Simulation summary

Ba$_{6}$GaBiSb [P$\bar{6}$] by rVV10 (remark: doubtful: it includes the strain energy of another functional's geometry) -> ΔE$_{mix}$ vs. P$\bar{6}$2m Ba$_{6}$GaSb$_{2}$ and P$\bar{6}$2m Ba$_{6}$GaBi$_{2}$ 0.325 meV atom⁻¹